First-principles data

crystal & space group & functional & result \\
\hline
cubic CoTe2 & Pa-3 & r2SCAN & Co-3d N(E_F) per eV per Co atom 0.27; Te-5s N(E_F) per eV per Te atom 0.014; Te-5p N(E_F) per eV per Te atom 0.24 \\
monoclinic YPu2I6 & C2/m & r²SCAN+rVV10 & Y-4d N(E_F) per eV per Y atom 1.18; Pu-6d N(E_F) per eV per Pu atom 0.27; Pu-5f N(E_F) per eV per Pu atom 2.07; I-5p N(E_F) per eV per I atom 0.042 \\
NiPt2Zn3 & P-3m1 & r2SCAN & Ni-3d N(E_F) per eV per Ni atom 0.73; Pt-5d N(E_F) per eV per Pt atom 0.27; Zn-3d N(E_F) per eV per Zn atom 0.008 \\
monoclinic Ti3NbGa & P21/m & r2SCAN & Ti-3d N(E_F) per eV per Ti atom 0.88; Nb-4d N(E_F) per eV per Nb atom 0.92; Ga-4s N(E_F) per eV per Ga atom 0.029; Ga-4p N(E_F) per eV per Ga atom 0.42 \\
monoclinic Ti4InSn & C2/m & r2SCAN & Ti-3d N(E_F) per eV per Ti atom 0.86; In-5s N(E_F) per eV per In atom 0.008; In-5p N(E_F) per eV per In atom 0.15; Sn-5s N(E_F) per eV per Sn atom 0.010; Sn-5p N(E_F) per eV per Sn atom 0.12 \\
tetragonal CaMg8Ag4 & I4/mmm & r2SCAN & Ca-3d N(E_F) per eV per Ca atom 0.94; Ag-4d N(E_F) per eV per Ag atom 0.037 \\
hexagonal Sr2RuGa3 & P63/mmc & r2SCAN & Sr-4d N(E_F) per eV per Sr atom 0.37; Ru-4d N(E_F) per eV per Ru atom 0.92; Ga-4s N(E_F) per eV per Ga atom 0.035; Ga-4p N(E_F) per eV per Ga atom 0.44 \\
rhombohedral Y4Zn2GaAl & R-3m & r2SCAN & Y-4d N(E_F) per eV per Y atom 0.93; Zn-3d N(E_F) per eV per Zn atom 0.013; Ga-4s N(E_F) per eV per Ga atom 0.024; Ga-4p N(E_F) per eV per Ga atom 0.081; Al-3p N(E_F) per eV per Al atom 0.077 \\